Computed values

We ran PBEsol on the (0001) surface plane of TaNi₃ [P6₃/mmc] (8.5 Å thick) and found that its vacuum work function is 5.00 eV.